DFT results

- MgAs2P2 [#14]: r²SCAN energy of formation -0.32 eV/atom
- ScV2B4C [R-3m]: r²SCAN energy of formation -0.77 eV/atom
- NaB2PO6 [#4]: r²SCAN energy of formation -2.45 eV/atom
- Cs2TiS3 [#63]: r²SCAN energy of formation -1.64 eV/atom
- LiCa2OsH6 [#225]: r²SCAN energy of formation -0.53 eV/atom
- BiS2 [#12]: r²SCAN+D4 energy of formation -0.36 eV/atom
- orthorhombic perovskite CdSnO3: HSE06 energy of formation -1.43 eV/atom
- PtGeO4 [#43]: r²SCAN energy of formation -1.22 eV/atom
- LaRu2CP [#63]: r²SCAN energy of formation -0.71 eV/atom
- Sr4InGe3 [#44]: r²SCAN energy of formation -0.66 eV/atom
- Hg2MoTe2O8 [#15]: HSE06 energy of formation -1.09 eV/atom
- GaSnBr3 [#148]: optB86b-vdW energy of formation -0.67 eV/atom
- NdRu2BeC [Cmcm]: r²SCAN energy of formation -0.33 eV/atom
- Zr3Ti3MoSb2 [#189]: r²SCAN energy of formation -0.47 eV/atom
- AgSn3SbTe5 [#160]: r²SCAN energy of formation -0.19 eV/atom
- post-aragonite SrCO3 [#59]: r²SCAN energy of formation -2.37 eV/atom; vs experiment: SrCO3 (Pnma): formation enthalpy = -1220.1 kJ/mol (298 K)
- YF3 [#164]: r²SCAN energy of formation -4.42 eV/atom; vs experiment: YF3 (Pnma): formation enthalpy = -1718.8 kJ/mol (298 K)
- Lu2GeS4 [#12]: r²SCAN+rVV10 energy of formation -1.68 eV/atom
- BiInSe2I [#160]: r²SCAN+rVV10 energy of formation -0.54 eV/atom
- BiSnBr [#156]: optB86b-vdW energy of formation -0.22 eV/atom
- Na2HgSn [#194]: r²SCAN energy of formation -0.29 eV/atom
- Li2Ca3AgSb3 [Amm2]: r²SCAN energy of formation -1.01 eV/atom
- AuSb3 [#166]: PBEsol energy of formation -0.03 eV/atom
- NiAlSi [#62]: r²SCAN energy of formation -0.33 eV/atom